| Compound | System | Theory | Remark | Quadrupole coupling C_Q of ¹⁷O [MHz] |
|---|---|---|---|---|
| amorphous InGaZnO4 (cooled at 3 K/ps) | O atom (bonded to 2 In and 1 Ga; 2.77 Å from the defect) at interstitial H (charge +1; as a hydroxyl; nearest metals Zn at 2.3 Å, Ga at 2.4 Å, Zn at 2.4 Å, In at 2.6 Å and Zn at 2.7 Å) | LAK on r²SCAN geometries | such values missed their lab check; a learned potential made the glass | 3.84 |